Calculated properties

When Cs2RbTlCl4 (space group I4/mmm) is calculated with PBEsol+D3(BJ), the calculated bandgap is 3.91 eV.
We ran SCAN on stannite Cu2CdSiTe4 and found that its formation energy is -0.19 eV atom⁻¹.
When Hf4GaSnN2 (space group P-6m2) is calculated with WC, the calculated bandgap is 0.00 eV.
We ran HSE12+SOC on La2YCd (space group P4/mmm, no. 123) and found that its volume per atom is 32.4 Å3/atom.
When HfTaAl4 (space group F-43m, no. 216) is calculated with HSE06, the formation energy is -0.37 eV atom⁻¹.
When InGa5As3Sb3 (space group P3m1, no. 156) is calculated with PET-MAD-S 1.6 (machine-learned potential), the minimum optical phonon frequency ω_min at the Γ point (imaginary modes negative) is 32.35 cm-1.
We ran r²SCAN on HgMg3S2Te2 (space group P3m1, no. 156) and found that its formation energy is -1.03 eV atom⁻¹.
When Hf2V2CN2 (space group Imm2) is calculated with PBEsol, the density of states N(E) averaged over approximately EF ± 0.2 eV is 0.571 states/eV per atom, the VRH shear modulus G is 131.2 GPa, the E_Hill is 332.3 GPa, the ν (Hill average) is 0.266, the longitudinal sound velocity vl (polycrystalline) is 6.331 km/s and the aggregate shear-wave velocity VS is 3.573 km/s.